DFT results

crystal  system  functional  remark  quadrupole coupling C_Q of ¹⁷O [MHz]  field-gradient asymmetry η
a-InGaZnO (In:Ga:Zn = 2:3:1)  O atom (bonded to 2 Ga and 1 Zn; to 2 In and 1 Ga without the defect; 1.74 Å from the defect) at an O vacancy holding one H (charge +1; as H on metal; the missing O was bonded to 2 Ga and 1 Zn; nearest metals Ga at 1.7 Å, Ga at 1.7 Å, Zn at 2.6 Å, Ga at 3.5 Å and Zn at 3.5 Å)  r²SCAN  such values missed their lab check; a learned potential made the glass; includes a lasting rearrangement of the glass  4.69  0.52